r2SCAN meta-GGA predicts that orthorhombic Mo₂RuAl₄B₂ in Pmmm has an elastic shear modulus of 124 GPa and an elastic modulus of 308 GPa.